DFT results

Formula; Space group; Case; Functional; Cell volume per atom [Å3/atom]
AgAl₃In; I4mm, #107; -; HSE06; 19.7
CuInNiTi; F-43m, #216; -; LAK; 15.1
PdSnF6; R-3m; -; PET-MAD-S 1.6 (machine-learned potential); 12.8
CuMo₂Ti; F-43m, #216; -; MS1; 14.8
H₆MnNa₃; R-3, #148; -; HSE06; 10.7
Al₄CaGa₃; P4/mmm, #123; -; r2SCAN+D4; 19.2
BaIn₂O₆Sn; R3, #146; -; LDA; 13.8
MnNi7; Fm-3m; -2.25% biaxial strain in the (001) plane; HSE06; 11.1